DFT results

[AM05] HfSiC₂ [P3m1, #156]: calculated minimum direct band gap = 1.323 eV